Simulation summary

polar orthorhombic (Pca21) ZrO2 with Mg on 6.25% of the cation sites and compensating vacancies on 3.12% of the O sites (stress-free, one quasi-random Zr30Mg2O62 cell, uniform polarization reversal through the tetragonal structure) was studied in DFT (PBEsol) (remark: not checked against measurements), where its switching barrier equals 12.1 meV per formula unit, its energy of the reversed state relative to the start, with the dopants left in place equals 0.4 meV per formula unit and its spontaneous polarization (half the charge switched along c) equals 45.0 μC/cm².
the bond scission of adsorbed CCH2CH2C that gives CCH2CHC* and H* on iridium (211) was studied in rev-vdW-DF2 (remark: not checked against measurements), where its reaction energy (each species adsorbed separately) equals -0.06 eV.
Within transition-state theory on optB88-vdW//r²SCAN+rVV10, phenol adsorbed on clean (110) surface of molybdenum (1.12 nm² supercell) (remark: not checked against measurements) is found to have a Arrhenius activation energy of molecular desorption (250 °C) of 2.51 eV, a log10 of the rate constant of molecular desorption in s⁻¹ (150 °C) of -11.2, a log10 of the rate constant of molecular desorption in s⁻¹ (250 °C) of -5.5, a log10 of the rate constant of molecular desorption in s⁻¹ (350 °C) of -1.6 and a log10 of the rate constant of molecular desorption in s⁻¹ (450 °C) of 1.1.
Within r²SCAN-D4//ωB97X-D3(BJ), the gas-phase dissociative ionization e⁻ + HfCl3(O2CH) → HfCl2(O2CH)⁺ + Cl + 2 e⁻ (remark: not checked against measurements) is found to have a thermochemical threshold energy at 0 K of 11.87 eV.
gaseous Sb(SiMe3)2⁺ (singlet, cation of: bis(trimethylsilyl)antimony) was studied in ωB97X-D3(BJ) (remark: a ground state's spin is unsure), where its zero-point energy equals 6.118 eV.
a freestanding (001)-oriented film of TiO2 in the α-PbO2 structure (Pbcn, 10 cation layers thick) (indices defined for lattice constants 4.5, 5.5, 4.9 Å, nothing adsorbed) was studied in r²SCAN+rVV10 (remark: not checked against measurements; these methods wrongly put other TiO2 phases below rutile), where its energy relative to the bulk rutile (P42/mnm) phase equals 215.0 meV per cation and its energy of the crystal that it was cut from relative to the bulk rutile (P42/mnm) phase equals -26.6 meV per cation.
surface-bound CO on the mixed Al/Co-terminated (110) plane of CoAl (surface cell area 0.91 nm²) was studied in r²SCAN+rVV10//rev-vdW-DF2 (remark: not checked against measurements; at best metastable in rev-vdW-DF2; a forced packing, past saturation; lies above a mixture of thinner and denser layers in rev-vdW-DF2; the slab's lower magnetic state isn't used), where its mean adsorption energy per adsorbate (negative if bound) (14.3 per nm²) equals -1.30 eV.
Within HSE06 ΔSCF on r²SCAN+rVV10 geometries, a surface O atom (bonded to 3 Al; 3.0 Å below the adsorbate-free surface's top heavy atom) beside reacted HBr (split into Br (with no bond to the surface) and H (on O)) on amorphous Al2O3 bearing 7.2 OH groups per square nanometer (areal coverage of 0.90 per square nanometer) (remark: its lab check passed, but had no case like this; one small patch, and a learned potential made the glass; the surface is metastable, as it has a lower form; other products may be lower) is found to have a core-level O 1s binding energy (from the vacuum level of the adsorbate-free surface, calibrated to one measured line) of 535.66 eV and a core-level O 1s binding-energy shift (relative to the substrate's own line) of -0.33 eV.
The etch step *Hf + *OH + HBr(g) → *Hf-Br + H2O(g) (HBr turning OH into H2O) on hydroxyl-terminated m-HfO2(-111) with 2.3 terminal and 2.3 bridging OH groups per nm² (1.31 nm² surface cell) was studied in HSE06-D3(BJ)//r²SCAN+rVV10 (remark: not checked against measurements; no saddle was found; the barrier from the intact adsorbed state is unknown), where its overall barrier (largest rise from any state to a later one, desorption included) equals 1.14 eV.
An O atom (neighbours In at 2.03 Å (which has 5 O), In at 2.06 Å (4 O), Zn at 2.06 Å (5 O); 3.49 Å from the defect) at an O vacancy holding one H (charge 0; as H on metal; the missing O was bonded to 1 In and 2 Zn; nearest metals Zn at 1.8 Å, Zn at 2.2 Å, Zn at 2.8 Å, In at 3.0 Å and Zn at 3.3 Å) in amorphous multicomponent oxide with In, Ga and Zn cations in a mole ratio of 1:1:2 was studied in HSE06 on r²SCAN geometries (remark: not checked against measurements; a learned potential made the glass; it may ionize in a larger cell; this form is never the stable one in HSE06), where its isotropic ¹⁷O hyperfine coupling equals -75.0 MHz, its principal ¹⁷O hyperfine value (smallest in size) equals -57.0 MHz, its principal ¹⁷O hyperfine value (middle in size) equals -58.0 MHz and its principal ¹⁷O hyperfine value (largest in size) equals -109 MHz.
Within r2SCAN meta-GGA, the (C_N–V_N) defect complex in beta-trisilicon tetranitride (charge 0, Cs symmetry, atom: the defect's C, with 3 Si as neighbours) is found to have an on-site force constant (stiffest axis, with all other atoms held) of 52.5 eV/Å², an on-site force constant (middle axis, with all other atoms held) of 38.2 eV/Å² and an on-site force constant (softest axis, with all other atoms held) of 7.05 eV/Å².
the gas-phase ion-pair formation e⁻ + ZnMe → Zn⁺ + CH3⁻ + e⁻ was studied in B2GP-PLYP-D3(BJ)//ωB97X-D3(BJ) (remark: not checked against measurements), where its thermochemical threshold energy at 0 K equals 9.95 eV.
the first transition state in the aqueous oxidation of the Si-Sn bond of SiH3-SnH3 (a cluster model of SiGeSn) by H2O2 (3 further explicit waters, etchant at 1 mol/L, multistep oxidation; at this point: Si-O forms, Si-Sn breaks and H transfer) was studied in B3LYP-D4/C-PCM, where its Si-Sn distance (bond to the leaving group) equals 3.168 Å, its magnitude of the imaginary frequency equals 519 cm-1, its Si-O distance (forming bond) equals 1.783 Å and its angle between the forming bond and the bond to the leaving group equals 175 degrees.
the gas-phase dissociative ionization e⁻ + Ti(OMe)2 → Ti(OMe)⁺ + OCH3 + 2 e⁻ was studied in CCSD(T)//ωB97X-D3(BJ) (remark: not checked against measurements), where its thermochemical threshold energy at 0 K equals 11.27 eV.
Within DFT (PBEsol), Y-substituted Al0.75Sc0.25N in the zinc blende structure, with an Y cation site fraction of 4.17% (stress-free, Al34Sc12Y2N48 SQS supercell, one configuration) (remark: not checked against measurements) is found to have a lattice constant a of 4.529 Å.
Within HSE06 (partly with r²SCAN force constants) + T-matrix and Boltzmann transport, Ta_Ga in monoclinic gallia (defect of charge +2 on the octahedral gallium site, ignoring scattering by free electrons and holes, mean over crystal directions) (remark: the same calculation in r2SCAN missed its lab check on dopants that give free carriers; the defect's scattering is probably a little low) is found to have a lattice thermal conductivity at 300 K (1e17 defects/cm³) of 16.2 W/(m K), a lattice thermal conductivity at 300 K (1e18 defects/cm³) of 16.2 W/(m K), a lattice thermal conductivity at 300 K (1e19 defects/cm³) of 15.6 W/(m K), a lattice thermal conductivity at 300 K (1e20 defects/cm³) of 12.3 W/(m K) and a lattice thermal conductivity at 300 K (1e21 defects/cm³) of 6.61 W/(m K).